Calculated properties

According to PBE0-D3(BJ)/SMD//B3LYP-D4, H3PO4-facilitated water attack on cluster-modeled SiGe (Si(GeH3)3-GeH3) with Si-Ge bond rupture in an aqueous medium (with 3 extra water molecules treated explicitly, 1 mol L⁻¹ etchant, direct pathway involving no adduct) (remark: this method missed its lab check; no saddle was found, so a constrained structure stands in for it) has a Gibbs energy of the first transition state relative to the separated reactants (Si-O forms, Si-Ge breaks and H transfer, 25 °C) of 147.7 kJ/mol.

At the RPBE//r2SCAN+rVV10 level, the reaction O-H* + ZrCp(NMe2)3 → O-Zr(NMe2)3* + CpH (first ligand exchange) on α-cristobalite SiO2(101) with 4.9 single silanols per nm² (1.63 nm² cell) (remark: not checked against measurements) shows an adsorption energy before reaction (negative if bound) of 0.34 eV and a reaction energy (from the separated reactants to the separated products, at the best site found) of -0.28 eV.